Simulation summary

Formula, Space group, Method, Result
GaIn2Rh3, No. 65, DFT (r2SCAN), principal EFG component Vzz at the Ga site -1.16 ×10²¹ V/m²; EFG asymmetry parameter η at the Ga site 0.15; Ga quadrupolar coupling magnitude 4.79 MHz; frequency of the uppermost Ga NQR line 2.40 MHz
LuSbI6, No. 5, r2SCAN shifted to the HSE06 gap with spin–orbit coupling, RI (long-wavelength limit) 2.43; high-frequency dielectric constant 5.91; n(589 nm) 2.70; birefringence in the long-wavelength limit 0.079; Δn at 589 nm 0.131; νd 5.5
HgAgBr3, No. 36, r2SCAN+rVV10, Ag 4d electron count per atom (filled states) 9.9; centroid of the occupied Ag 4d PDOS (E_VBM = 0) -2.24 eV; Hg 5d electron count per atom (filled states) 10; centroid of the occupied Hg 5d PDOS (E_VBM = 0) -6.54 eV; Br 4p electron count per atom (filled states) 5.5; centroid of the occupied Br 4p PDOS (E_VBM = 0) -2.58 eV
Ga3Cu5, No. 65, DFT (r2SCAN), volume 12.7 Å³/atom
AlCa6Sb2, No. 189, r2SCAN+rVV10, closest Ca–Sb contact distance 3.14 Å; closest Ca–Al contact distance 3.16 Å
PdAu2Zn6, Immm, DFT (r2SCAN), Re(ε) at 633 nm -19; imaginary part of the dielectric constant at a wavelength of 633 nm 11
Ta2Co2AlSb, I-42d, DFT (r2SCAN), modulus of rigidity 105 GPa; modulus of elasticity 265 GPa; transverse contraction ratio 0.26; mass per unit volume 10.6 g cm⁻³; bulk modulus 184 GPa; universal anisotropic index 0.05
Pu2LuO6, No. 71, r2SCAN+U, closest Pu–O contact distance 2.26 Å; closest Lu–O contact distance 2.31 Å
Cu3YCs2F12, No. 12, DFT (r2SCAN), total magnetic moment per atom 0.11 μB/atom
AlGaYLa, No. 216, DFT (r2SCAN), reflectivity at 450 nm 62 %; reflectivity at 550 nm 61 %; reflectivity at 633 nm 63 %; reflectivity at 650 nm 63 %
NpIn2RbCl6, No. 146, r2SCAN+U, Np atomic magnetic moment μ(Np) 3.69 Bohr magnetons
Ag2Mg5Sr, No. 71, DFT (r2SCAN), Bader volume averaged over Sr sites 22.6 Å^3; Bader volume averaged over Mg sites 13.8 Å^3; Bader volume averaged over Ag sites 52.1 Å^3